* Ga4Al3P7 in Imm2, neutral P-on-Al antisite (site 1 of 2), 28-atom cell, from the pure elements: DFT-LDA (remark: doubtful: it includes the strain energy of another functional's geometry) formation enthalpy 3.0 eV
* Y₄SiAs₂Se in #119, (100)-oriented surface, 14.3 Å slab: r²SCAN+D3(BJ) work function φ 3.9 eV
* CaP₂N₄ in #9, molybdenum-on-phosphorus substitution (Mo_{P}) (site 2 of 2), substitution level 1/8: DFT-LDA (remark: doubtful: differences from other cells or methods may come from unequal k-meshes, smearings or other settings) largest atomic spin magnetic moment 0.756 μB
* Gd₂GeO₅ in #14: DFT (PBEsol) largest atomic spin magnetic moment 6.866 μB
* BaGaSnSb₃ in #11: r2SCAN meta-GGA electronic density of states near the Fermi level (within about 0.4 eV) 0.181 states/eV per atom
* Mg₃Ga in #187, (11-20)-oriented surface, 9.5 Å slab: r2SCAN meta-GGA calculated E_g 0.0 eV
* SrCrF6 in R-3m, (11-20) surface, 10.7 Å film: DFT (PBEsol) (remark: doubtful: two programs disagree under PBEsol) spin polarization P close to the Fermi level 100 %
* ordered W₀.₅Mo₀.₅Ge₀.₂₅Si₁.₇₅ in #99: optPBE-vdW electronic density of states near the Fermi level (within about 0.4 eV) 0.143 states/eV per atom